First-principles data

Calculations on β-V₂O(PO₄) in I4₁/amd with r2SCAN+U yield a shear modulus of 93 GPa and a Young's modulus of 236 GPa.
Calculations on FeBe₄Ge in F4̄3m with r2SCAN yield a shear modulus of 107 GPa and a Young's modulus of 262 GPa.
With r2SCAN, we obtain for Cr₄MnAl₂ in I4/mmm a shear modulus of 106 GPa and a Young's modulus of 239 GPa.
With r2SCAN+U, we obtain for Sr₂LaYFe₂Al₂O₁₁ in P4/mmm a shear modulus of 93 GPa and a Young's modulus of 235 GPa.
With r2SCAN, we obtain for Cu₉Co₈Se₁₆ in I4̄2m a shear modulus of 23 GPa and a Young's modulus of 59 GPa.
Calculations on NaCl-type chromium(II) selenide with r2SCAN yield a shear modulus of 44 GPa and a Young's modulus of 112 GPa.
Calculations on SrNdMnRuO6 in P21 with r2SCAN+U yield a shear modulus of 64 GPa and a Young's modulus of 170 GPa.
Calculations on SrHfAs₂ in R3̄m with r2SCAN yield a shear modulus of 51 GPa and a Young's modulus of 124 GPa.
With r2SCAN, we obtain for TiNbMn₂Ge₂ in P6̄2m a shear modulus of 81 GPa and a Young's modulus of 201 GPa.
Calculations on CuAu-I-type platinum manganese with r2SCAN yield a shear modulus of 95 GPa and a Young's modulus of 243 GPa.
With PBEsol, we obtain for Cu6PdAl7Se14 in P-4m2 a shear modulus of 27 GPa and a Young's modulus of 71 GPa.
With r2SCAN, we obtain for rutile-type zirconium dioxide a shear modulus of 99 GPa and a Young's modulus of 257 GPa. As measured, ZrO2 (monoclinic, P21/c) has a shear modulus of 97 GPa (polycrystal, extrapolated to zero porosity). As measured, ZrO2 (phase not stated) has a Young's modulus of 210 GPa (approximate).